Simulation summary

a 5-layer stack of WS2 in AbA BcB CaC BcB CaC stacking (sites lettered from the bottom, anions in capitals) was studied in r2SCAN+rVV10, where its fixed lattice constant (a = a$_{monolayer}$) equals 3.173 Å, its out-of-plane potential difference (top minus bottom, in vacuum) equals -107.9 mV and its P_2D (out of plane, positive upward) equals -0.955 pC/m.
gaseous Os(OH)4 (name: tetrahydroxoosmium) was studied in ωB97M-V//ωB97X-D3(BJ) (remark: a ground state's spin is unsure), where its singlet–triplet electronic energy gap (E$_S$ − E$_T$) equals -0.02 eV and its ΔE$_{elec}$ (quintet − triplet) equals 0.11 eV.
P on C's site next to a vacancy of C in 4H-SiC (P63mc) (4H polytype, charge +2, spin 1/2, on the quasi-cubic site of C and the quasi-cubic site of C, about C1 symmetry, nucleus: C with 4 Si at 1.85 to 1.90 Å, 3.68 Å from the atom with the most spin, mean of 2 alike) was studied in PBEsol on HSE06 geometries, where its A$_{iso}$(¹³C) equals 11.4 MHz, its anisotropic ¹³C HFC A$_{aniso}$ (A∥ = A$_{iso}$ + 2A_aniso) equals 2.79 MHz and its spin density integrated over the atom's Voronoi cell equals 0.029 electrons.
The reaction RuCpEt(CO)2 → C9H9O2Ru* + H* (by C-H scission; RuCpEt(CO)2 = dicarbonyl(cyclopentadienyl)(ethyl)ruthenium) at a full inhibitor layer of aniline (bound by aniline → C6H6N* + ½ H2; 1.9 per nm²) on clean Ru(0001) (1.57 nm² slab cell, gas phase at 10 Pa) was studied in transition-state theory on rev-vdW-DF2//r2SCAN+rVV10 (remark: not checked against measurements; a higher saddle may lie on the way; an unconfirmed saddle; with estimated vibrations), where its Arrhenius activation energy E$_a$ with the adsorbed state as initial state, T = 250 °C equals 0.38 eV, its log10 of the forward rate constant from the adsorbed state (s⁻¹) at 250 °C equals 9.3, its log10 of the reverse rate constant in s⁻¹ at 250 °C equals 7.2 and its log10 of the reactive sticking probability at 250 °C equals 0.0.
Within r2SCAN+rVV10, one Kr atom in densified amorphous SiO$_2$ network (at the TS, bottleneck of one cell, ring = 8 Si + 8 O, d(bottleneck center–nearest atom) = 1.84 Å in the unperturbed host, guest–host d$_{min}$ = 2.57 Å for Kr···O) (remark: the glass is a bond-switching model) is found to have a krypton partial charge from Bader analysis of 0.02 e, a largest single-atom displacement of the glass network of 0.78 Å and an E$_{strain}$ (glass) of 1.11 eV.
SiI$_2$ on Si-terminated h-MoSi$_2$(10$\bar{1}$1) was studied in r2SCAN+rVV10//rev-vdW-DF2 (remark: the same calculation in rev-vdW-DF2 missed its lab check; the surface itself rearranges), where its adsorption energy (negative values indicate binding) equals -3.02 eV and its energy of formation from HI(g), SiH$_4$(g) and H$_2$(g) equals -2.84 eV.
gaseous TiMeF2⁻ (triplet, anion of: difluoro(methyl)titanium) was studied in B2GP-PLYP-D3(BJ)//ωB97X-D3(BJ) (remark: the singlet is spin-contaminated, so the true gap may differ much; a ground state's spin is unsure), where its singlet–triplet electronic energy gap (E$_S$ − E$_T$) equals 0.14 eV.
Within harmonic transition-state theory on RPBE//rev-vdW-DF2, SiCl$_2$I* decomposition to SiClI* + Cl* on the Si termination of C49-TiSi$_2$(021) in the a < c < b cell setting (remark: the surface itself rearranges; a bond is so stretched that an adsorbate may be little more than its pieces; the barrier may be far too high, as the path may not begin at the reactant's lowest pose) is found to have a 200 °C forward rate constant, log10(k/s⁻¹) of 9.2, a 300 °C forward rate constant, log10(k/s⁻¹) of 9.9 and a 400 °C forward rate constant, log10(k/s⁻¹) of 10.4.
Within rev-vdW-DF2//r2SCAN+rVV10, the reaction SiH3CH3(g) + H* → SiH2CH3* + H2(g) (exchange with a surface group; the two bonds swap partners) at a surface Si atom on H-passivated Si(001)-2×1 (lateral cell size 2.36 nm²) (remark: not checked against measurements) is found to have an E$_a$ (from the adsorbed state) of 2.34 eV, a ΔE$_{TS}$ (vs. separated reactants) of 2.08 eV, a back-reaction barrier from the surface-bound products of 2.42 eV and an overall energy barrier including desorption (largest rise from any state to a subsequent one) of 2.34 eV.
The reaction Si-CH3 + HCl → Si-Cl + CH4 of one molecule with one Si-CH3 bond in organosilicate glass (SiCOH) in porous form (methyl:Si = 2:3, cell formula Si$_{27}$C$_{18}$O$_{45}$H$_{54}$) (bond with min. E$_{TS}$ among those tested) was studied in rev-vdW-DF2 on r2SCAN+rVV10 geometries (remark: barely checked against measurements; the glass is a bond-switching model; probably about 0.2 eV too low, to judge by coupled cluster on molecules), where its barrier height from the molecule's lowest-energy configuration adjacent to the bond equals 1.86 eV.
Within DD-PBE0 on HSE06 geometries, substitutional iron on the aluminum site in corundum (aluminium oxide) (spin-3/2 center with charge +2 and roughly C3 symmetry) is found to have a N↑ − N↓ summed over all Al atoms of 0.03 electrons, a N↑ − N↓ summed over all Fe atoms of 3.03 electrons and a N↑ − N↓ summed over all O atoms of -0.07 electrons.
Within r²SCAN, a Ga atom (neighbours O at 1.82, 1.87, 1.89 and 1.90 Å; nearest metal Zn at 2.88 Å; 5.29 Å from the defect) at an O vacancy holding one H (charge 0; as H on metal; the missing O was bonded to 2 Ga and 2 Zn; nearest metals Ga at 1.7 Å, Zn at 2.5 Å, Ga at 2.9 Å, In at 3.3 Å and Zn at 3.5 Å) in a-InGaZnO$_4$ (low density, 5.24 g/cc) (remark: not checked against measurements; a learned potential made the glass; this method's Ga and In couplings were 30 to 70% too small in two measured radicals; the isotropic part lacks core polarization; this form is never the stable one in HSE06) is found to have an isotropic hyperfine parameter for ⁶⁹Ga of 50.2 MHz, a ⁶⁹Ga hyperfine tensor eigenvalue closest to zero of 47.5 MHz, an intermediate-magnitude principal component of the gallium-69 hyperfine interaction of 48.5 MHz and a principal value of A(⁶⁹Ga) with the largest magnitude of 54.6 MHz.
Within ωB97M-V//r2SCAN+rVV10, HfI4 adsorbed on bare anatase TiO2(101) (coverage 0.86 per nm², intact) (remark: not checked against measurements) is found to have an E$_{ads}$ (negative for stable adsorption) of -2.69 eV.
P42/nmc-phase ZrO$_2$ whose cation sites are 12.5% Al and whose O sites are 3.12% vacant, the vacancies compensating the dopant (stress-free, Zr$_{28}$Al$_4$O$_{62}$ SQS supercell, one configuration) was studied in r²SCAN (remark: the same calculation in r2SCAN+rVV10 missed its lab check; the polar phase is strongly distorted; the tetragonal cell is distorted, and is tetragonal only on average), where its ΔE relative to the polar Pca2_1 phase equals -31.8 meV per formula unit.
the surface step SiH$_2$F(ads) → SiH$_2$(ads) + F(ads) on CsCl-structured RuSi(110) with mixed Ru/Si termination was studied in r2SCAN+rVV10//rev-vdW-DF2 (remark: the same calculation in rev-vdW-DF2 missed its lab check; the top lies below the separated reactants or products), where its reaction barrier measured from the adsorbed reactant equals 0.97 eV.
Within LAK ΔSCF on r2SCAN geometries, a Hf atom (bonded to 8 O at 2.07 to 2.42 Å; 3.3 Å into the amorphous HfO2 from the electrode's outer plane) in a stack of amorphous HfO$_2$ sandwiched between TiN(001) electrodes with 5.2 additional O atoms/nm² (remark: atoms' shifts narrowly missed their lab check; one small model of the interface; the stack has a lower, rebuilt form; the shift's zero is unsure by a few tenths of an eV; the frozen core made Hf's shifts 21% too large in test molecules) is found to have a hafnium 4f binding energy minus its average over the amorphous HfO$_2$ region 3 to 5.5 Å away from the metal of 0.61 eV.
Within r2SCAN + Kubo-Greenwood on PBEsol geometries, Si lattice sites left vacant at random in Ru$_2$Si (Pnma, no. 62) (concentration 19% on the silicon sublattice, 6.2 per 100 sites overall, frozen ions, orientationally averaged) (remark: not checked against measurements; many defects may have changed form on relaxing; a cell changed shape, which a film might not allow; not fully relaxed) is found to have a ρ$_{res}$ of 130 micro-ohm cm and a residual electrical resistivity normalized by defect concentration of 21 μΩ cm per % of sites.
Within ωB97M-V//ωB97X-D3(BJ), gaseous Zr(OMe) (name: methoxozirconium) is found to have an electronic energy of the quartet relative to the doublet of 0.39 eV.
The reaction SiH3CH3(g) → SiH2CH3* + H* (dissociative adsorption; SiH2CH3 goes to the Ge atom and H to the Si atom) at two neighbouring rebonded atoms at a step's foot (bare Si and bare Ge) on otherwise H-covered Si(001)-2×1 with rebonded SB steps (4.73 nm² cell) was studied in HSE06-D3(BJ)//r2SCAN+rVV10 (remark: not checked against measurements), where its binding energy before reaction (negative if bound) equals -0.68 eV and its reaction energy from separated reactants to product equals -2.49 eV.
An O atom (bonded to 1 In and 2 Ga at 1.81 to 2.16 Å) in amorphous mixed oxide of indium, gallium and zinc in the atomic proportions 2:3:1 (no defects, quench #2) was studied in r²SCAN (remark: such values missed their lab check; a learned potential made the glass), where its C_Q(¹⁷O) equals 4.18 MHz and its EFG tensor asymmetry equals 0.57.
SiFI$_2$_ad → SiFI_ad + I_ad on RhSi(011) (MnP-type, Si-terminated, axes b < a < c) was studied in r2SCAN+rVV10//rev-vdW-DF2 (remark: not checked against measurements), where its ΔE$_r$ (each adsorbed species calculated separately) equals -0.59 eV.
Within PBEsol ΔSCF on r2SCAN+rVV10 geometries, an O atom (bonded to C; one of 2 alike) of intact adsorbed CoCp(CO)2 on pristine TiN (100) facet (at a coverage of 0.86/nm²) (remark: not checked against measurements; partly dissociated, with a bond stretched by over 18%) is found to have a core-level O 1s binding-energy shift (relative to O bonded to C in gaseous CoCp(CO)2, after adding the adsorbate-free surface's work function) of -3.91 eV.
Within r2SCAN + T-matrix and Boltzmann transport, Cd on Al's site in wurtzite AlN (P63mc) (charge -1, no free-carrier scattering, 1e20 defects/cm³) (remark: this method missed its lab check on dopants that give free carriers; the defect's scattering is probably a little low) is found to have an average inverse relaxation time for phonon-defect scattering at 2 THz of 3.3 ns⁻¹, an average inverse relaxation time for phonon-defect scattering at 3 THz of 160 ns⁻¹, an average inverse relaxation time for phonon-defect scattering at 4 THz of 250 ns⁻¹, an average inverse relaxation time for phonon-defect scattering at 6 THz of 62 ns⁻¹, an average inverse relaxation time for phonon-defect scattering at 8 THz of 84 ns⁻¹ and an average inverse relaxation time for phonon-defect scattering at 12 THz of 100 ns⁻¹.
Within rev-vdW-DF2//r2SCAN+rVV10, the reaction O-H* + Hf(OMe)4 → O-Hf(OMe)3* + MeOH (first ligand exchange) on hydroxylated monoclinic HfO2(-111), with 2.3 terminal OH and 2.3 bridging OH per nm² (1.31 nm² cell) (remark: not checked against measurements) is found to have a binding energy before reaction (negative if bound) of -3.52 eV, an overall reaction energy, from separated reactants to separated products of -2.10 eV, a reaction energy for the lowest-energy site found, between separated reactants and separated products of -2.55 eV, a ΔE$_{rxn}$ from the separated reactants to the adsorbed products, prior to desorption of -2.97 eV and a desorption energy E$_{des}$ (gaseous product) of 0.87 eV.